Relaxed structures from a DFT study of interstitial H in amorphous In-Al-Zn oxide (In:Al:Zn = 3:1:2)

They can include metastable forms and reference structures, such as a clean host or a free molecule. Learned potentials proposed many of the starting structures, and made any amorphous part.

A periodic cell (Al11HIn33O88Zn22, charge -1), relaxed in r2SCAN:
155
Lattice="12.4054 0 0 0 12.4054 0 0 0 12.4054" pbc="T T T"
Zn 10.966 7.603 0.01
Zn 0.836 6.128 0.089
O 2.57 7.209 0.114
O 6.902 12.384 0.09
O 5.281 9.76 0.168
O 1.827 4.516 0.304
In 3.965 5.718 0.409
In 7.752 1.876 0.529
O 8.256 4.072 0.537
In 10.356 4.535 0.666
O 11.754 9.322 0.732
O 3.77 0.28 0.802
In 6.715 8.357 0.879
Zn 0.865 2.843 0.963
In 9.869 10.286 1.133
Zn 10.563 1.096 1.256
In 5.474 11.508 1.322
O 11.413 2.831 1.359
O 12.034 6.497 1.534
In 3.162 8.876 1.513
In 4.006 2.345 1.62
O 7.666 6.52 1.621
O 4.768 7.476 1.694
O 6.182 2.453 1.849
O 0.914 11.501 1.888
O 4.348 4.394 2.033
In 6.803 4.562 2.181
O 8.957 1.811 2.343
O 1.994 2 2.282
O 9.84 8.43 2.374
O 10.289 11.864 2.455
O 9.901 5.256 2.66
Al 9.039 6.857 2.723
In 12.187 8.381 2.698
O 4.049 10.496 2.654
In 2.661 12.232 2.662
O 6.878 11.761 2.869
O 1.821 8.376 2.976
O 6.6 8.93 3.01
Zn 11.846 5.562 3.291
O 4.276 1.085 3.437
Zn 6.197 1.223 3.4
Al 5.419 7.65 3.352
Zn 12.058 11.636 3.354
Al 4.351 4.921 3.704
O 5.736 5.981 3.685
In 9.776 3.311 3.758
In 8.869 0.227 3.873
Zn 0.95 2.373 3.881
O 12.029 3.791 3.998
Al 6.995 10.369 3.973
O 7.804 4.165 4.057
O 2.784 5.483 4.093
O 11.736 9.906 4.171
O 11.334 7.142 4.339
O 8.531 7.276 4.396
O 8.669 10.563 4.441
O 0.292 0.636 4.494
Zn 2.372 7.411 4.593
O 2.456 11.484 4.624
O 4.332 8.159 4.681
In 9.891 8.905 4.722
O 7.251 1.199 4.932
O 4.759 3.694 4.881
O 10.007 1.593 4.994
H 1.016 6.465 4.981
In 4.004 10.257 5.046
Zn 3.993 1.923 5.143
O 6 10.567 5.398
O 2.126 2.425 5.514
Zn 6.567 3.722 5.542
In 8.542 5.725 5.701
O 10.001 4.271 5.811
Zn 11.94 3.934 5.938
Zn 11.41 0.759 5.988
In 2.568 4.582 5.958
Zn 0.047 9.888 6.015
In 1.733 0.178 6.169
O 1.503 8.59 6.234
Zn 5.224 7.092 6.306
O 6.557 5.665 6.4
In 12.27 7.024 6.356
O 10.854 8.62 6.623
O 4.891 1.558 6.848
O 3.599 6.22 6.788
O 0.715 5.065 6.929
O 12.26 11.597 6.86
In 6.988 1.008 6.95
O 11.88 2.364 7.11
In 9.686 2.654 7.243
O 7.575 3.133 7.191
O 3.343 10.894 7.151
O 8.394 9.735 7.294
Zn 6.506 10.155 7.298
O 9.044 0.608 7.403
O 5.106 8.693 7.553
O 3.045 3.64 7.806
O 8.881 6.211 7.811
Zn 9.293 8.131 7.88
In 2.79 8.91 7.877
Zn 1.295 2.636 8.01
O 1.766 0.739 8.154
Al 4.384 2.585 8.181
In 9.425 11.19 8.318
O 6.269 11.946 8.301
In 7.09 5.162 8.414
Zn 4.196 12.14 8.406
O 11.623 6.742 8.539
In 3.834 5.57 8.769
O 5.437 3.855 8.857
Zn 0.77 5.653 8.904
O 2.259 6.97 9.046
In 0.381 11.682 9.014
O 10.061 3.502 9.143
O 5.663 6.563 9.136
O 1.21 9.528 9.183
Al 5.57 8.291 9.26
O 11.072 10.451 9.325
Zn 11.669 8.579 9.429
O 4.099 1.478 9.478
O 1.159 3.902 9.661
O 6.88 9.341 9.744
O 11.344 0.814 9.78
In 10.071 5.793 9.818
O 9.534 8.037 9.881
O 4.061 8.818 10.065
O 8.707 11.901 10.165
In 11.823 2.76 10.345
O 8.029 4.942 10.339
Zn 8.637 3.013 10.371
In 6.648 12.267 10.42
O 4.533 11.605 10.533
O 3.587 4.883 10.746
In 1.965 8.213 10.739
O 6.945 2.112 10.807
Al 8.12 8.63 10.782
O 1.41 11.894 10.829
Al 10.114 0.239 10.909
In 5.428 3.551 10.945
O 0.028 7.451 11.103
In 3.024 0.751 11.189
Al 2.262 3.688 11.183
O 11.358 4.585 11.233
Al 4.152 10.084 11.275
O 1.256 2.18 11.508
O 7.114 7.34 11.495
O 9.581 1.753 11.717
O 3.769 2.683 11.926
Al 7.744 5.732 12.038
O 9.569 6.318 12.072
O 2.563 9.868 12.127
O 10.872 11.835 12.287
O 5.968 5.045 12.363
O 8.393 9.463 12.368
In 0.502 10.96 12.382

A periodic cell (Al11HIn33O88Zn22, charge -1), relaxed in HSE06:
155
Lattice="12.4054 0 0 0 12.4054 0 0 0 12.4054" pbc="T T T"
Zn 10.986 7.58 0.033
Zn 0.876 6.151 0.122
O 2.608 7.207 0.101
O 6.877 12.404 0.085
O 5.293 9.759 0.169
O 1.83 4.515 0.284
In 3.979 5.711 0.396
In 7.734 1.872 0.539
O 8.244 4.063 0.53
In 10.336 4.505 0.649
O 3.776 0.292 0.801
O 11.769 9.331 0.754
Zn 0.877 2.836 0.943
In 6.72 8.352 0.886
In 9.883 10.272 1.125
Zn 10.544 1.101 1.25
O 11.421 2.825 1.314
In 5.468 11.506 1.308
O 12.052 6.504 1.542
In 3.182 8.88 1.508
In 4.008 2.355 1.617
O 7.657 6.503 1.63
O 4.773 7.481 1.692
O 6.183 2.469 1.853
O 0.934 11.533 1.889
O 4.345 4.402 2.024
In 6.803 4.562 2.186
O 8.948 1.805 2.346
O 1.999 2.011 2.281
O 9.844 8.406 2.363
O 10.283 11.854 2.44
O 9.9 5.228 2.641
O 4.045 10.503 2.639
Al 9.048 6.83 2.71
In 12.202 8.369 2.702
In 2.683 12.244 2.66
O 6.864 11.745 2.852
O 1.831 8.381 2.951
O 6.605 8.916 3.009
Zn 11.832 5.54 3.279
Al 5.413 7.652 3.349
Zn 12.06 11.629 3.34
O 4.279 1.119 3.424
Zn 6.2 1.217 3.399
Al 4.339 4.924 3.695
O 5.721 5.983 3.685
In 9.747 3.298 3.774
In 8.87 0.205 3.861
Zn 0.947 2.36 3.884
O 12.004 3.768 3.995
Al 6.995 10.362 3.961
O 7.793 4.165 4.054
O 2.775 5.474 4.091
O 11.738 9.896 4.16
O 11.364 7.131 4.324
O 8.565 7.245 4.389
O 8.672 10.539 4.417
O 0.295 0.617 4.507
Zn 2.375 7.421 4.571
O 2.542 11.556 4.64
O 4.329 8.173 4.676
In 9.898 8.885 4.678
O 7.252 1.118 4.93
O 4.75 3.704 4.874
O 9.996 1.572 4.973
H 1.041 6.468 5.012
Zn 3.979 1.939 5.143
In 4.022 10.264 5.063
O 6.011 10.543 5.393
O 2.111 2.441 5.525
Zn 6.545 3.774 5.55
In 8.551 5.73 5.72
O 9.978 4.258 5.814
Zn 11.922 3.929 5.934
Zn 11.401 0.771 5.99
In 2.558 4.596 5.958
Zn 12.402 9.884 6.032
In 1.709 0.165 6.169
In 12.282 7.036 6.35
Zn 5.214 7.099 6.313
O 1.481 8.608 6.263
O 6.572 5.684 6.41
O 10.832 8.591 6.585
O 4.895 1.568 6.849
O 3.607 6.2 6.794
In 6.991 1.025 6.943
O 0.701 5.071 6.914
O 12.258 11.599 6.866
O 11.859 2.368 7.113
O 7.566 3.134 7.175
O 3.358 10.874 7.158
In 9.671 2.66 7.257
O 8.403 9.757 7.33
Zn 6.516 10.155 7.304
O 9.04 0.627 7.42
O 5.109 8.693 7.56
O 3.049 3.648 7.802
O 8.871 6.216 7.817
Zn 9.303 8.142 7.893
In 2.772 8.926 7.89
Zn 1.303 2.634 7.985
O 1.742 0.729 8.14
Al 4.382 2.59 8.182
In 9.412 11.216 8.337
O 6.281 11.969 8.305
In 7.083 5.177 8.423
Zn 4.214 12.142 8.398
O 11.615 6.75 8.545
In 3.832 5.571 8.769
O 5.441 3.853 8.863
Zn 0.77 5.664 8.891
O 2.269 6.979 9.046
In 0.373 11.693 9.031
O 10.044 3.488 9.143
O 5.652 6.561 9.137
O 1.215 9.534 9.208
Al 5.566 8.289 9.261
O 11.072 10.46 9.298
O 4.075 1.476 9.467
Zn 11.681 8.583 9.457
O 1.148 3.905 9.649
O 11.346 0.826 9.81
In 10.062 5.799 9.819
O 6.885 9.313 9.752
O 9.538 8.028 9.898
O 4.063 8.829 10.065
O 8.702 11.917 10.175
In 11.827 2.772 10.329
O 8.036 4.954 10.335
Zn 8.637 3.021 10.396
In 6.649 12.298 10.422
O 4.544 11.613 10.545
O 3.587 4.875 10.734
In 1.982 8.215 10.743
O 6.935 2.121 10.812
Al 8.121 8.614 10.795
O 1.409 11.893 10.845
Al 10.111 0.241 10.924
In 5.422 3.551 10.942
O 0.051 7.466 11.123
In 3.025 0.752 11.19
Al 2.264 3.687 11.168
O 11.312 4.57 11.212
Al 4.164 10.088 11.277
O 1.268 2.183 11.485
O 7.116 7.333 11.515
O 9.554 1.733 11.745
O 3.776 2.681 11.923
Al 7.746 5.726 12.044
O 9.569 6.308 12.094
O 2.578 9.862 12.131
O 5.963 5.039 12.349
O 10.875 11.815 12.279
O 8.4 9.453 12.379
In 0.509 10.969 12.401

A periodic cell (Al11HIn33O88Zn22, charge -1), relaxed in r2SCAN:
155
Lattice="12.4054 0 0 0 12.4054 0 0 0 12.4054" pbc="T T T"
O 5.926 5.112 0.032
O 2.523 7.234 0.071
Zn 10.968 7.519 0.131
O 7.004 12.295 0.054
O 5.307 9.692 0.223
O 1.969 4.513 0.31
In 3.893 5.746 0.37
In 7.763 1.843 0.462
O 8.191 4.062 0.526
In 10.284 4.322 0.583
O 11.816 9.409 0.691
O 3.79 0.301 0.756
Zn 0.882 2.862 0.94
In 6.742 8.277 0.952
In 9.903 10.276 1.024
Zn 10.647 0.984 1.297
In 5.499 11.524 1.252
O 11.442 2.729 1.432
O 12.209 6.558 1.504
In 3.167 8.873 1.472
In 4.007 2.367 1.563
O 6.152 2.425 1.802
O 7.675 6.486 1.791
O 4.73 7.431 1.801
O 0.805 11.73 1.853
O 4.331 4.446 2.034
O 9.984 8.176 1.974
In 6.694 4.545 2.075
O 8.975 1.775 2.205
O 2.025 2.051 2.271
O 10.262 11.767 2.435
O 10.07 5.186 2.557
O 4.065 10.547 2.607
In 2.639 12.258 2.593
Al 9.197 6.763 2.685
In 12.127 8.408 2.704
O 1.777 8.665 2.937
O 6.833 11.808 2.852
Zn 12.154 5.476 3.099
O 6.612 8.904 3.07
O 4.26 1.088 3.422
Zn 6.164 1.226 3.409
Al 5.376 7.688 3.449
Zn 12.021 11.549 3.395
In 9.95 3.322 3.648
Al 4.168 5.063 3.639
In 8.854 0.264 3.774
Zn 0.934 2.267 3.881
O 7.822 4.025 3.854
O 5.655 6.005 3.895
Al 6.914 10.417 3.945
O 12.133 3.786 3.979
O 2.617 5.667 4.116
O 11.506 9.823 4.198
H 7.481 3.222 4.307
O 12.374 6.946 4.359
O 9.209 7.134 4.413
O 8.575 10.627 4.402
O 0.19 0.596 4.54
Zn 2.103 7.527 4.464
O 2.312 11.471 4.523
O 4.263 8.256 4.711
O 10.073 1.614 4.766
O 4.548 3.808 4.821
O 7.313 1.367 4.893
In 3.932 10.34 4.904
Zn 4.062 1.924 5.129
In 9.538 9.069 5.27
O 5.918 10.652 5.36
O 2.158 2.358 5.477
O 9.938 4.307 5.828
Zn 5.854 4.894 5.811
In 8.37 5.822 5.821
Zn 11.925 4.054 5.878
In 2.637 4.501 5.893
Zn 0.013 9.869 5.942
Zn 11.246 0.735 6.02
In 1.661 0.177 6.125
O 1.501 8.494 6.173
Zn 5.351 7.509 6.348
O 7.271 7.688 6.328
In 12.208 7.056 6.451
O 4.235 5.887 6.623
O 0.827 5.213 6.746
O 10.954 8.669 6.718
O 5.004 1.626 6.801
In 7.15 1.131 6.94
O 12.219 11.551 6.868
O 11.927 2.461 7.037
O 3.268 11.021 7.018
O 9.36 0.617 7.165
O 8.521 9.901 7.184
Zn 6.557 10.22 7.181
In 9.869 2.796 7.407
O 4.934 8.913 7.684
O 3.012 3.626 7.769
In 2.756 9.045 7.795
Zn 1.275 2.627 8.016
O 8.849 6.125 8.002
Zn 8.418 8.094 8.034
O 1.705 0.758 8.11
Al 4.351 2.546 8.143
O 7.881 2.828 8.055
O 6.359 11.986 8.213
Zn 4.294 12.131 8.241
In 7.088 4.969 8.313
In 9.601 11.268 8.276
O 11.713 6.7 8.544
In 3.911 5.565 8.709
O 5.362 3.816 8.828
Zn 0.876 5.633 8.83
O 2.352 6.985 8.864
O 5.745 6.56 8.966
In 0.414 11.707 9.009
O 1.282 9.56 9.161
O 10.278 3.745 9.304
Al 5.541 8.258 9.255
O 4.08 1.354 9.361
Zn 11.523 8.586 9.41
O 11.126 10.498 9.425
O 7.03 9.135 9.545
O 1.218 3.922 9.645
O 11.374 0.908 9.725
In 10.125 5.881 9.755
O 9.527 8.071 9.841
O 8.736 12.045 10.039
Zn 8.533 2.915 10.102
O 4.136 8.677 10.232
O 7.665 4.717 10.349
In 11.9 2.812 10.442
In 6.658 12.323 10.372
O 4.623 11.53 10.535
O 3.633 4.936 10.701
In 1.947 8.191 10.682
Al 8.146 8.577 10.815
O 1.429 11.937 10.817
Al 10.125 0.361 10.853
O 6.856 2.035 10.852
In 5.545 3.657 10.923
In 3.092 0.73 11.131
O 12.368 7.483 11.058
Al 2.359 3.687 11.164
Al 4.187 10.036 11.313
O 1.34 2.196 11.505
O 7.141 7.298 11.536
O 9.588 1.923 11.562
O 11.735 4.577 11.554
O 3.863 2.689 11.833
Al 7.719 5.631 11.925
O 9.561 6.132 11.864
O 2.576 9.905 12.115
O 10.834 11.936 12.245
Zn 0.728 5.966 12.314
O 8.354 9.464 12.354
In 0.53 11.009 12.371

A periodic cell (Al11HIn33O88Zn22, charge -1), relaxed in HSE06:
155
Lattice="12.4054 0 0 0 12.4054 0 0 0 12.4054" pbc="T T T"
O 5.942 5.104 0.035
O 6.953 12.29 0.02
O 2.597 7.242 0.061
Zn 11.023 7.44 0.146
O 5.297 9.686 0.212
O 2.089 4.518 0.327
In 3.941 5.742 0.371
In 7.715 1.805 0.461
O 8.184 4.02 0.523
In 10.255 4.202 0.565
O 3.799 0.321 0.742
O 11.843 9.397 0.65
Zn 0.789 2.912 0.894
In 6.739 8.26 0.961
In 9.938 10.21 1.043
In 5.483 11.519 1.231
Zn 10.588 0.909 1.287
In 3.987 2.413 1.548
O 12.279 6.577 1.531
In 3.201 8.876 1.455
O 11.36 2.639 1.612
O 7.704 6.43 1.731
O 6.137 2.431 1.788
O 4.764 7.437 1.798
O 0.843 11.794 1.793
O 10.015 8.103 1.925
O 4.38 4.469 2.058
In 6.712 4.514 2.081
O 8.899 1.675 2.187
O 2.001 2.107 2.22
O 10.236 11.709 2.43
O 10.106 5.133 2.504
Al 9.221 6.697 2.643
O 4.065 10.563 2.588
In 2.659 12.307 2.561
In 12.177 8.417 2.692
O 6.812 11.799 2.834
O 1.838 8.637 2.917
Zn 12.126 5.483 3.113
O 6.619 8.891 3.064
Zn 12.067 11.609 3.338
O 4.252 1.161 3.394
Zn 6.163 1.231 3.397
In 10.049 3.194 3.5
Al 5.376 7.692 3.452
Al 4.185 5.088 3.653
In 8.837 0.191 3.776
O 7.91 3.973 3.818
Zn 0.974 2.298 3.872
O 5.675 6.024 3.913
Al 6.878 10.422 3.923
O 12.135 3.795 4.008
O 2.641 5.691 4.136
O 11.684 9.887 4.053
H 7.575 3.174 4.27
O 9.144 7.002 4.371
O 12.375 6.951 4.354
O 8.539 10.547 4.416
O 0.215 0.63 4.539
Zn 2.056 7.534 4.476
O 2.416 11.596 4.514
O 10.067 1.558 4.702
O 4.286 8.277 4.718
O 4.54 3.834 4.833
O 7.309 1.304 4.896
In 3.914 10.339 4.875
Zn 4.038 1.954 5.126
O 5.888 10.651 5.339
In 9.086 8.863 5.425
O 2.148 2.411 5.506
Zn 5.838 4.898 5.819
In 8.369 5.686 5.795
Zn 11.914 4.056 5.897
In 2.634 4.544 5.901
Zn 12.224 9.884 5.873
Zn 11.244 0.775 6.003
O 9.954 4.291 5.961
In 1.625 0.159 6.115
O 1.428 8.502 6.191
Zn 5.381 7.559 6.337
O 7.347 7.741 6.263
In 12.143 7.09 6.418
O 4.27 5.915 6.63
O 10.794 8.643 6.557
O 0.813 5.255 6.736
O 5.022 1.689 6.792
In 7.152 1.196 6.944
O 12.197 11.558 6.854
O 3.24 10.987 7.033
O 11.924 2.465 7.072
O 9.353 0.667 7.187
Zn 6.462 10.315 7.197
O 8.409 9.95 7.29
In 9.902 2.812 7.508
O 4.934 8.928 7.689
O 3.024 3.668 7.773
In 2.693 9.038 7.786
Zn 1.312 2.637 7.976
O 8.791 6.186 8.018
O 1.688 0.749 8.083
Al 4.353 2.571 8.141
O 7.908 2.861 8.095
Zn 8.333 8.133 8.142
O 6.325 12.06 8.217
In 7.093 4.978 8.342
In 9.569 11.314 8.274
Zn 4.23 12.139 8.269
O 11.693 6.762 8.514
In 3.927 5.583 8.703
O 5.377 3.829 8.821
Zn 0.869 5.678 8.796
O 2.376 7 8.854
O 5.756 6.582 8.95
In 0.389 11.729 8.998
O 1.235 9.517 9.196
O 4.032 1.381 9.347
Al 5.522 8.271 9.256
O 10.325 3.816 9.393
Zn 11.573 8.62 9.433
O 11.108 10.527 9.369
O 7.027 9.096 9.594
O 11.365 0.941 9.743
O 1.214 3.966 9.65
In 10.081 5.96 9.69
O 9.552 8.109 9.908
O 8.724 12.083 10.037
Zn 8.539 2.942 10.157
O 4.127 8.696 10.227
In 11.966 2.817 10.423
O 7.65 4.721 10.367
In 6.64 12.356 10.356
O 4.604 11.542 10.513
O 3.666 4.943 10.678
In 1.967 8.166 10.693
O 1.425 11.933 10.791
Al 10.117 0.372 10.864
O 6.849 2.042 10.852
In 5.562 3.674 10.918
Al 8.157 8.589 10.87
In 3.079 0.749 11.136
O 0.016 7.361 11.06
Al 2.402 3.7 11.166
Al 4.175 10.052 11.306
O 1.402 2.195 11.484
O 9.575 1.919 11.599
O 7.206 7.279 11.575
O 3.905 2.698 11.823
O 9.646 6.01 11.812
O 11.952 4.286 11.887
Al 7.751 5.611 11.964
O 2.573 9.903 12.11
O 10.825 11.91 12.228
Zn 0.818 5.947 12.386
O 8.338 9.478 12.399
In 0.538 11.013 12.354
